DFT results

At the LAK on r2SCAN geometries level, an O atom (bonded to 3 Ga; to 2 Ga without the defect; 2.74 Å from the defect) at an O vacancy holding one H (charge -1; as H on metal; the missing O was bonded to 1 In and 2 Ga; nearest metals Ga at 1.7 Å, Ga at 1.8 Å, In at 2.5 Å, Ga at 3.4 Å and Zn at 3.4 Å) in amorphous InGaZnO4 (cooled at 270 K/ps) (remark: such values missed their lab check; a learned potential made the glass; metals trap two of the electrons, and in HSE06 such forms are almost never as stable as charge +1; includes a lasting rearrangement of the glass) shows an oxygen-17 quadrupolar coupling C_Q of 5.55 MHz.